Computed values

When Si: the Si(001) surface with 1 Cl and 2 F added, and 1 Si removed, structure ce1566 is calculated with PBEsol, the ΔE vs. initial structure is 0.02 eV.